According to r2SCAN, SnHgCs2 (Cmcm) has a magnetic moment of 0.00 μB per atom.

At the r2SCAN level, VNbSe4 (P2/m) shows a magnetic moment of 0.00 μB per atom.

At the r2SCAN level, PuBaRb2O6 (R-3) shows a magnetic moment of 0.00 μB per atom.

According to r2SCAN, U5N4F (P-1) has a magnetic moment of 0.00 μB per atom.

At the r2SCAN level, CeAgNSe (P4/nmm) shows a magnetic moment of 0.00 μB per atom.

According to r²SCAN+rVV10, Cr2CsF6 (P212121) (remark: the magnetic order is undecided) has a magnetic moment of 0.00 μB per atom.

According to r2SCAN, IrBeCsF6 (P21/m) has a magnetic moment of 0.00 μB per atom.

According to r²SCAN+U, Rb2Fe(SO4)F2 (P21/m) (remark: the magnetic order is undecided) has a magnetic moment of 0.40 μB per atom.

According to PBE+U, NaCa2Fe2O5 (C2) has a magnetic moment of 0.00 μB per atom.

At the r²SCAN+rVV10 level, RhBiBr (P21/c) shows a magnetic moment of 0.00 μB per atom.

At the PBE level, L21 GaTiCo2 shows a magnetic moment of 0.25 μB per atom. In experiments on it, the saturation moment per atom is 0.205 μB (L2_1).

According to r2SCAN, Ir7Y2LaB2 (R-3m) has a magnetic moment of 0.00 μB per atom.

According to r2SCAN, Co2LaKO6 (C2/c) has a magnetic moment of 0.00 μB per atom.

At the r2SCAN level, CaGa2O7B2 (R32) shows a magnetic moment of 0.00 μB per atom.

At the r²SCAN+rVV10 level, Tl2CsSbF6 (R3) shows a magnetic moment of 0.00 μB per atom.

According to r2SCAN, hafnium tin carbide MAX phase has a magnetic moment of 0.00 μB per atom.

According to r2SCAN, TlAlF4 (I4/mcm) has a magnetic moment of 0.00 μB per atom.

According to vdW-DF3-opt2, LiDyS2 (P63/mmc) (remark: 4f moments left out) has a magnetic moment of 0.00 μB per atom.

At the r2SCAN level, hexagonal lanthanum oxysulfide (P-3m1) shows a magnetic moment of 0.00 μB per atom.

At the r²SCAN+D4 level, bismuth pentafluoride (C2221) shows a magnetic moment of 0.00 μB per atom.

According to r2SCAN, BePt2Gd (Pnma) (remark: the magnetic order is undecided) has a magnetic moment of 1.80 μB per atom.

According to r²SCANh, ordered LiBr0.75Cl0.25 (I-42m) has a magnetic moment of 0.00 μB per atom.

At the PBE level, yttrium trihydride (Fm-3m) shows a magnetic moment of 0.00 μB per atom.

At the r2SCAN level, SrCr3O4 (Pm-3n) shows a magnetic moment of 0.00 μB per atom.

According to r2SCAN, Pb3Pd (Cmce) has a magnetic moment of 0.00 μB per atom.

At the r2SCAN level, MoMnP2 (P63/mmc) shows a magnetic moment of 0.00 μB per atom.

According to r²SCAN+U, Li2MnF6 (P42/mnm) (remark: the magnetic order is undecided) has a magnetic moment of 0.33 μB per atom.

At the r²SCANh level, Be2ZnMg2Se5 (P1) shows a magnetic moment of 0.00 μB per atom.

According to PBE, Gd2O3 (Fddd) has a magnetic moment of 0.00 μB per atom.

At the r2SCAN level, Ca7Gd2O10 (R-3m) shows a magnetic moment of 0.00 μB per atom.

According to r2SCAN, ZrFeF6 (R-3) has a magnetic moment of 0.00 μB per atom.

At the r2SCAN level, CoLi2H4 (I4/mmm) shows a magnetic moment of 0.00 μB per atom.